DFT results

DFT (r2SCAN) run on reduced-density amorphous InGaZnO4 (ρ = 4.75 g cm⁻³), In atom (bonded to 5 O; 3.85 Å from the defect) at an O vacancy holding one H (charge +1; as H on metal; the missing O was bonded to 2 Ga and 1 Zn; nearest metals Zn at 2.0 Å, Ga at 2.5 Å, Ga at 3.3 Å, In at 3.6 Å and In at 3.7 Å) (remark: such values missed their lab check, which had only other elements; a learned potential made the glass; includes a lasting rearrangement of the glass) finished: ¹¹⁵In C_Q = 209 MHz, asymmetry parameter η of the electric field gradient tensor = 0.80